Simulation summary

| Compound | Space group | System | Functional | Defect formation energy [eV] |
|---|---|---|---|---|
| In2Sc3Y3N8 | Pm | neutral interstitial scandium (Sc_{i}), 32-atom host supercell, chemical potentials taken from the elemental phases | r2SCAN+D3(BJ)-ATM | 5.1 |